DFT results

r2SCAN gives an O vacancy with 2 La in place of 2 Hf beside it near the interface of amorphous HfO2 on amorphous In2O3 (2.0 Å into the amorphous HfO2 from interface 1) (remark: one site in one model; a lower structure may be missing; not checked against measurements) a passivation reaction energy (negative if exothermic) exchanging atoms with double hcp La and hcp Hf (Fermi level at mid-gap of amorphous In2O3) of 4.16 eV.